First-principles data

mBEEF predicts that BaSrAl2(1 1 0) surface in Cmcm (8.8 Å film) (remark: doubtful: it includes the strain energy of another functional's geometry) has a specific surface energy of 0.66 J/m^2.

DFT-r2SCAN gives the (11-20) surface of Hf10Ga6C in P-31m (7.9 Å film) a specific surface energy of 2.12 J/m^2.

DFT-r2SCAN predicts that MoPd4(10-11) surface in R-3m (4.7 Å film) has a specific surface energy of 1.85 J/m^2.

HISS predicts that BaAgF5(0 0 1) surface in P-1 (7.6 Å film) (remark: doubtful: it includes the strain energy of another functional's geometry) has a specific surface energy of 0.16 J/m^2.

MEAM (force field) gives the (110) surface of Co2Pt in I4/mmm (5.6 Å film) a specific surface energy of 2.30 J/m^2.

DFT-r2SCAN predicts that Ti3Mo3Al2(10-10) surface in R32 (4.1 Å film) has a specific surface energy of 2.20 J/m^2.

DFT-HSE06 gives Y5Cu4Ga(1 1 0) surface in P4/mmm (4.9 Å film) (remark: doubtful: it includes the strain energy of another functional's geometry) a specific surface energy of 1.12 J/m^2.

vdW-DF3-opt2 gives WRh3(3 1 1) surface in Pm-3m (10.4 Å film) (remark: doubtful: it includes the strain energy of another functional's geometry) a specific surface energy of 3.05 J/m^2.

DFT-PBEsol gives the (001) surface of IrPt2B2 in C2/m (10.8 Å film) a specific surface energy of 1.88 J/m^2.

DFT-HSE06 gives AgAs2(0 0 1) surface in P21/c (3.9 Å film) (remark: doubtful: it includes the strain energy of another functional's geometry) a specific surface energy of 0.60 J/m^2.

r2SCAN+SOC predicts that the (010) surface of Mg4La2PtCu in Amm2 (10.8 Å film) has a specific surface energy of 1.03 J/m^2.

r2SCAN+rVV10 gives double perovskite Ca2CoTeO6(0 1 0) surface (8.4 Å film) a specific surface energy of 1.43 J/m^2.

DFT (LDA) predicts that Ti5Se4(1 0 1) surface in I4/m (9.7 Å film) (remark: doubtful: it includes the strain energy of another functional's geometry) has a specific surface energy of 1.68 J/m^2.

DFT-PBEsol gives ScTe4(1 0 1) surface in P4/mcc (9.7 Å film) a specific surface energy of 0.38 J/m^2.

DFT-r2SCAN predicts that LaTiAlGe2(1 0 0) surface in I-4m2 (4.1 Å film) has a specific surface energy of 1.27 J/m^2.

mBEEF gives Sr2InSn(1 1 0) surface in Fm-3m (11.3 Å film) (remark: doubtful: it includes the strain energy of another functional's geometry) a specific surface energy of 0.50 J/m^2.